Within LAK, Se3SnTe2Zn4 (space group Cm) (remark: doubtful: it includes the strain energy of another functional's geometry) is found to have an enthalpy of formation of -0.60 eV per atom.
PtS4Se2Sn2 (space group C2/m) was studied in DFT-PBEsol (remark: doubtful: it includes the strain energy of another functional's geometry), where its enthalpy of formation equals -0.45 eV per atom.